DFT results

r²SCAN gives a (100) thin film of TaWMo (thickness ≈ 13 Å, Ti substituted for the outermost Mo) an electron work function of 3.90 eV.